DFT results

Zn3HgW2O8 (P1, triclinic), +2.4% uniaxial strain along [001], other dimensions held
functional: r2SCAN
energy difference ΔE with respect to the unstrained lattice: 1.974 meV/atom
uniaxial stress (tension positive): 1.831 GPa

Zn5NiO6 (C2/m), +3% shear strain between [100] and [010]
functional: r²SCAN+rVV10
magnetic moment: 0.17 Bohr magnetons per atom

CaP3 (C2/m, monoclinic), on the lattice of BaP3
functional: sX-LDA
theoretical min. direct gap: 1.245 eV

MgAl2GeN4 (I-42m)
functional: r2SCAN
compression modulus: 190 GPa

ZrRuPdSi2 (I-4m2, tetragonal)
functional: PBEsol+DMFT
maximum long-time d-shell magnetic moment in the paramagnetic phase: 0.080 μB
largest instantaneous d-shell magnetic moment: 1.420 μB
quasiparticle mass enhancement factor m*/mb: 1.056

TiAg3 (P63/mmc, hexagonal), +2% biaxial strain in the (0001) plane, other dimensions held
functional: PBEsol+DMFT
maximum long-time d-shell magnetic moment in the paramagnetic phase: 0.937 μB
largest instantaneous d-shell magnetic moment: 1.880 μB
quasiparticle mass enhancement factor m*/mb: 1.722

MgPb3S3Se (R3m)
functional: PBEsol
effective mass of electrons: 0.25 mₑ

HfPtPdZn (I-4m2)
functional: HSE06
remark: without LO-TO splitting
highest Γ-point phonon frequency: 187 1/cm